Simulation summary

formula  case  functional  remark  energy of the transition state relative to the neutral site alone and HF in the gas [eV]
regular Hf–O bond near the interface of orthorhombic-phase Hf0.5Zr0.5O2(100) on amorphous SiO2  0.2 Å into the orthorhombic Hf0.5Zr0.5O2 from interface 1, total charge 0, reaction: among the atoms of Hf-O + HF, a step that breaks Zr-O, Hf-O, Hf-O, Hf-O, Si-O and F-H and forms Zr-O, Hf-O, Hf-O, Si-F and O-H  DFT (r2SCAN)  one path at one site in one model; a more direct path may be much lower; an end point may not be fully relaxed; not checked against measurements  1.02
O vacancy near the interface of a SiO2 layer on the polar faces of GaN  3.0 Å into the amorphous SiO2 from interface 1, the Ga face, (0001), of GaN against SiO2, total charge 0, reaction: among the atoms of Si-Si + HF, a step that breaks Ga-F, Si-Si and O-H and forms Ga-H, Si-F and Si-F  r²SCAN+rVV10  one path at one site in one model; a more direct path may be much lower; more than one step, with one saddle converged; not checked against measurements  -0.05